Formula & System & Theory & Remark & Result \\
\hline
nitrogen dangling bond with three Ga neighbours plus an added F atom, near the interface of SiO2 grown on the polar faces of GaN & 1.0 Å into the GaN from interface 2, the N face, (000-1), of GaN against SiO2 & DFT-r2SCAN & one site in one model; the site was built around H, so may be tight; a lower structure may be missing; not checked against measurements & binding energy (positive if bound) relative to a free F atom (charge 0 before and after) 2.13 eV; binding energy (positive if bound) relative to a free F atom (Fermi level at the VBM of GaN) 2.13 eV \\
F-decorated O vacancy near the SiO2/Si(001) interface in model 3 & 0.4 Å into the amorphous SiO2 from interface 1 & HISS & one site in one model; the passivant doesn't stay bonded at the defect; its rebonding leaves an atom further out short of a bond; its depth differs with its charge; not checked against measurements & binding energy (positive if bound) relative to a free F atom (charge 0 before and after) 4.63 eV; binding energy (positive if bound) relative to a free F atom (Fermi level at mid-gap of Si) 4.63 eV; binding energy (positive if bound) relative to a free F atom (Fermi level at the CBM of Si) 4.63 eV \\
V_O with added F near the a-HfO2/a-SiO2 interface & 0.8 Å into the amorphous SiO2 from interface 1 & DFT-r2SCAN & one site in one model; not checked against measurements & binding energy (positive if bound) relative to a free F atom (charge +1 before and after) 6.52 eV; binding energy (positive if bound) relative to a free F atom (Fermi level at mid-gap of amorphous HfO2) 5.05 eV; binding energy (positive if bound) relative to a free F atom (Fermi level at the CBM of amorphous HfO2) 2.83 eV \\